First-principles data

Calculations on an H atom (of a hydroxyl; nearest O at 1.005 and 1.59 Å; its O has Zn at 1.91 Å (which has 4 O), Zn at 2.03 Å (4 O)) at interstitial H (charge -1; as a hydroxyl; nearest metals Zn at 2.4 Å, Zn at 2.4 Å, Ga at 2.6 Å, In at 2.9 Å and In at 3.5 Å) in low-density non-crystalline InGaZnO4 (mass density 5.24 g/cm³) with LAK on r2SCAN geometries (remark: such values missed their lab check, which had only other elements; a learned potential made the glass; it may ionize in a larger cell; metals trap two of the electrons, and in HSE06 such forms are almost never as stable as charge +1) yield a ²H NMR quadrupolar coupling parameter C_Q of 0.181 MHz and an EFG asymmetry parameter η of 0.07.

With LAK on r2SCAN geometries, we obtain for an H atom (of a hydroxyl; nearest O at 0.980 and 2.14 Å; its O has In at 2.18 Å (which has 6 O), In at 2.22 Å (6 O), In at 2.38 Å (7 O)) at interstitial H (charge +1; as a hydroxyl; nearest metals In at 2.6 Å, In at 2.7 Å, In at 2.7 Å, In at 3.0 Å and Ga at 3.0 Å) in amorphous In-Ga oxide (In:Ga = 1:1) (remark: such values missed their lab check, which had only other elements; a learned potential made the glass; includes a lasting rearrangement of the glass) a ²H NMR quadrupolar coupling parameter C_Q of 0.253 MHz and an EFG asymmetry parameter η of 0.00.

Calculations on an H atom (neighbours Ga at 1.67 Å (which has 4 O), Ga at 1.83 Å (5 O); nearest O at 2.29 and 2.42 Å; H at 2.23 Å) at an O vacancy holding two H (charge 0; as two H on metals; the missing O was bonded to 4 Ga; nearest metals Ga at 1.6 Å, Ga at 2.1 Å, Ga at 2.3 Å, Ga at 2.3 Å and Ga at 3.2 Å) in a-InGaO (In:Ga = 1:2) with HSE06 on r2SCAN geometries (remark: such values missed their lab check, which had only other elements; a learned potential made the glass) yield a ²H NMR quadrupolar coupling parameter C_Q of 0.077 MHz and an EFG asymmetry parameter η of 0.07.

Calculations on an H atom (neighbours In at 1.84 Å (which has 5 O), In at 2.17 Å (4 O); nearest O at 2.44 and 2.71 Å) at an O vacancy holding one H (charge +1; as H on metal; the missing O was bonded to 4 In; nearest metals In at 2.1 Å, In at 2.2 Å, In at 2.6 Å, In at 3.0 Å and In at 3.5 Å) in a-InZnO (In:Zn = 2:1) with LAK on r2SCAN geometries (remark: such values missed their lab check, which had only other elements; a learned potential made the glass) yield a ²H NMR quadrupolar coupling parameter C_Q of 0.050 MHz and an EFG asymmetry parameter η of 0.15.

Calculations on an H atom (neighbours Zn at 1.62 Å (which has 3 O), In at 2.01 Å (5 O); nearest O at 2.65 and 2.70 Å) at an O vacancy holding one H (charge +1; as H on metal; the missing O was bonded to 3 In and 1 Zn; nearest metals In at 1.9 Å, Zn at 2.0 Å, In at 2.5 Å, In at 3.1 Å and Zn at 3.5 Å) in amorphous multicomponent oxide with In, Ga and Zn cations in a mole ratio of 4:2:3 with r2SCAN (remark: such values missed their lab check, which had only other elements; a learned potential made the glass) yield a ²H NMR quadrupolar coupling parameter C_Q of 0.075 MHz and an EFG asymmetry parameter η of 0.14.

With HSE06 on r2SCAN geometries, we obtain for an H atom (of a hydroxyl; nearest O at 0.999 and 1.67 Å; its O has Ga at 1.97 Å (which has 4 O), Zn at 2.09 Å (4 O), In at 2.52 Å (4 O)) at interstitial H (charge -1; as a hydroxyl; nearest metals Ga at 2.4 Å, Zn at 2.6 Å, In at 2.7 Å, In at 2.7 Å and Zn at 3.0 Å) in amorphous multicomponent oxide with In, Ga and Zn cations in a mole ratio of 1:3:6 (remark: such values missed their lab check, which had only other elements; a learned potential made the glass; metals trap two of the electrons, and in HSE06 such forms are almost never as stable as charge +1) a ²H NMR quadrupolar coupling parameter C_Q of 0.195 MHz and an EFG asymmetry parameter η of 0.04.

Calculations on an H atom (of a hydroxyl; nearest O at 0.976 and 1.84 Å; its O has Ga at 1.98 Å (which has 5 O), In at 2.29 Å (5 O), In at 2.57 Å (4 O)) at interstitial H (charge -1; as a hydroxyl; nearest metals Ga at 2.6 Å, Ga at 2.6 Å, In at 2.8 Å, Ga at 3.1 Å and Ga at 3.1 Å) in a-InGaO (In:Ga = 1:5) with LAK on r2SCAN geometries (remark: such values missed their lab check, which had only other elements; a learned potential made the glass; metals trap two of the electrons, and in HSE06 such forms are almost never as stable as charge +1) yield a ²H NMR quadrupolar coupling parameter C_Q of 0.257 MHz and an EFG asymmetry parameter η of 0.04.

With r2SCAN, we obtain for an H atom (neighbours Ga at 1.59 Å (which has 3 O), In at 2.29 Å (4 O); nearest O at 2.61 and 2.75 Å) at an O vacancy holding two H (charge 0; as two H on metals; the missing O was bonded to 2 In and 1 Ga; nearest metals Ga at 1.8 Å, In at 2.1 Å, In at 2.4 Å, Ga at 3.4 Å and Zn at 3.5 Å) in amorphous multicomponent oxide with In, Ga and Zn cations in a mole ratio of 3:1:2 (remark: such values missed their lab check, which had only other elements; a learned potential made the glass) a ²H NMR quadrupolar coupling parameter C_Q of 0.072 MHz and an EFG asymmetry parameter η of 0.18.

Calculations on an H atom (of a hydroxyl; nearest O at 1.000 and 1.63 Å; its O has Zn at 1.97 Å (which has 6 O), Ga at 2.17 Å (5 O), In at 2.22 Å (5 O)) at interstitial H (charge -1; as a hydroxyl; nearest metals Zn at 2.5 Å, Zn at 2.5 Å, Zn at 2.6 Å, Ga at 2.7 Å and In at 2.8 Å) in amorphous In-Ga-Zn oxide (In:Ga:Zn = 1:1:2) with LAK on r2SCAN geometries (remark: such values missed their lab check, which had only other elements; a learned potential made the glass; metals trap two of the electrons, and in HSE06 such forms are almost never as stable as charge +1; includes a lasting rearrangement of the glass) yield a ²H NMR quadrupolar coupling parameter C_Q of 0.185 MHz and an EFG asymmetry parameter η of 0.04.

With LAK on r2SCAN geometries, we obtain for an H atom (of a hydroxyl; nearest O at 0.995 and 1.63 Å; its O has In at 2.08 Å (which has 6 O), In at 2.18 Å (5 O)) at interstitial H (charge -1; as a hydroxyl; nearest metals In at 2.5 Å, Ga at 2.5 Å, In at 2.6 Å, In at 2.6 Å and In at 2.9 Å) in a-InGaO (In:Ga = 2:1) (remark: such values missed their lab check, which had only other elements; a learned potential made the glass; it may ionize in a larger cell; metals trap two of the electrons, and in HSE06 such forms are almost never as stable as charge +1; includes a lasting rearrangement of the glass) a ²H NMR quadrupolar coupling parameter C_Q of 0.192 MHz and an EFG asymmetry parameter η of 0.11.

Calculations on an H atom (neighbours Zn at 1.54 Å (which has 3 O), Ga at 2.05 Å (5 O); nearest O at 2.33 and 2.46 Å) at interstitial H (charge -1; as H on metal; nearest metals Zn at 1.5 Å, Ga at 2.1 Å, In at 2.6 Å, In at 3.2 Å and Ga at 3.5 Å) in amorphous multicomponent oxide with In, Ga and Zn cations in a mole ratio of 2:1:1 with HSE06 on r2SCAN geometries (remark: such values missed their lab check, which had only other elements; a learned potential made the glass; usually not the lowest form at this charge) yield a ²H NMR quadrupolar coupling parameter C_Q of 0.076 MHz and an EFG asymmetry parameter η of 0.28.

With LAK on r2SCAN geometries, we obtain for an H atom (neighbours Ga at 1.68 Å (which has 3 O), Ga at 1.94 Å (4 O); nearest O at 2.46 and 2.60 Å) at an O vacancy holding one H (charge -1; as H on metal; the missing O was bonded to 3 Ga; nearest metals Ga at 1.9 Å, Ga at 1.9 Å, Ga at 2.3 Å, Zn at 3.2 Å and Ga at 3.3 Å) in a-GaZnO (Ga:Zn = 2:1) (remark: such values missed their lab check, which had only other elements; a learned potential made the glass; metals trap two of the electrons, and in HSE06 such forms are almost never as stable as charge +1) a ²H NMR quadrupolar coupling parameter C_Q of 0.059 MHz and an EFG asymmetry parameter η of 0.17.